First-principles data

V_O + 2 H near the a-HfO2/a-SiO2 interface, a-HfO2 side of interface 1, d = 2.7 Å | DFT (r2SCAN) (remark: one site in one model; not checked against measurements) | binding energy (positive if bound) relative to 2 separate atoms of interstitial H 3.8 Å into the amorphous HfO2, Fermi level at the CBM of amorphous HfO2 0.27 eV